Formula	Symmetry	Functional	Result
Tl2Au4S3	Pmmn	DFT-r2SCAN	dNN(Au–S) 2.32 Å; dNN(Tl–S) 2.96 Å
Sc4CoRh2	No. 166	DFT-r2SCAN	dNN(Sc–Rh) 2.71 Å; dNN(Sc–Co) 2.74 Å
RbAlThTe4	P21/m	r²SCAN+rVV10	dNN(Al–Te) 2.57 Å; dNN(Th–Te) 3.13 Å; dNN(Rb–Te) 3.52 Å
Ca2Pd5SnGe2	No. 127	DFT-r2SCAN	dNN(Pd–Ge) 2.52 Å; dNN(Pd–Sn) 2.81 Å; dNN(Ca–Ge) 2.91 Å
RbLiTcCl6	P-31c	r²SCAN+rVV10	dNN(Tc–Cl) 2.36 Å; dNN(Li–Cl) 2.52 Å; dNN(Rb–Cl) 3.23 Å
AcFePtO6	No. 149	r²SCAN+U	dNN(Fe–O) 1.88 Å; dNN(Pt–O) 2.00 Å; dNN(Ac–O) 2.50 Å
Hg2VF8	No. 12	r²SCAN+U	dNN(V–F) 1.78 Å; dNN(Hg–F) 2.26 Å
RuBrF3	Cmmm	r²SCAN+rVV10	dNN(Ru–F) 1.86 Å; dNN(Ru–Br) 2.45 Å
C12H8Cl2MnN4	No. 14	r²SCAN+rVV10	dNN(C–H) 1.08 Å; dNN(C–N) 1.16 Å; closest C–C contact distance 1.38 Å; dNN(Mn–N) 2.30 Å; dNN(Mn–Cl) 2.51 Å
CmO2	Fm-3m	DFT-r2SCAN	Cm–O nearest-neighbor distance 2.35 Å
Hf3Co8Ga	No. 160	DFT-r2SCAN	closest Co–Co contact distance 2.40 Å; dNN(Co–Ga) 2.75 Å; dNN(Hf–Co) 2.75 Å
Zr2TiNi2	No. 71	DFT-r2SCAN	closest Ni–Ni contact distance 2.38 Å; dNN(Ti–Ni) 2.39 Å; dNN(Zr–Ni) 2.82 Å
Y3RhAu	No. 14	DFT-r2SCAN	dNN(Y–Rh) 2.75 Å; dNN(Y–Au) 2.90 Å
BaNi(SeO3)2	No. 15	r²SCAN+U	dNN(Se–O) 1.68 Å; dNN(Ni–O) 1.98 Å; dNN(Ba–O) 2.73 Å
Cs4Sr3Br10	I4/mmm	r²SCAN+rVV10	dNN(Sr–Br) 2.95 Å; dNN(Cs–Br) 3.51 Å
Mo2O2(PO4)(P2O7)	P-1	r²SCAN+U	dNN(P–O) 1.48 Å; dNN(Mo–O) 1.66 Å
C5H8N2O3	No. 4	r²SCAN+rVV10	dNN(H–O) 0.98 Å; dNN(H–N) 1.02 Å; dNN(C–H) 1.09 Å; dNN(C–O) 1.24 Å
Yb2NiIrO6	No. 12	r²SCAN+U	dNN(Ir–O) 1.98 Å; dNN(Ni–O) 2.00 Å; dNN(Yb–O) 2.22 Å
Ca3Mg3Zn2	No. 189	DFT-r2SCAN	dNN(Mg–Zn) 3.06 Å; dNN(Ca–Zn) 3.11 Å
Sr3H5At	No. 63	DFT-r2SCAN	dNN(Sr–H) 2.41 Å; dNN(H–At) 3.48 Å
Li4CaIn8	No. 139	DFT-r2SCAN	dNN(Li–In) 2.88 Å; dNN(Ca–In) 3.33 Å
Ni3O2(BO3)	No. 55	r²SCAN+U	dNN(B–O) 1.37 Å; dNN(Ni–O) 1.93 Å
KPt4B4	No. 87	DFT-r2SCAN	dNN(Pt–B) 2.09 Å; dNN(K–B) 3.28 Å
PrNi4B	No. 191	DFT-r2SCAN	dNN(Ni–B) 2.04 Å; closest Ni–Ni contact distance 2.50 Å; dNN(Pr–Ni) 2.90 Å